Calculated properties

orthorhombic Ta2Nb3Ru (Cmmm) was studied in r2SCAN meta-GGA, where its resistivity–mean free path product along the worst axis equals 11.2 ×10⁻¹⁶ Ω m².